Calculated properties

Formula & Symmetry & Theory & Spin polarisation of current [%] \\
\hline
Ba₂U₃S₈ (barium uranium sulfide) & C2/m & r²SCAN+rVV10 & 100 \\